Calculated properties

Task: estimate the LDA result for Cr₂NiPtN (chromium nickel platinum nitride) (space group P4/mmm, No. 123).
Answer: net magnetization 0.76 Bohr magnetons per atom

Q: What does TASK give for AlGa3Sb3As (space group Pm)?
A: The harmonic mean of the directional hole effective masses is 0.149 mₑ.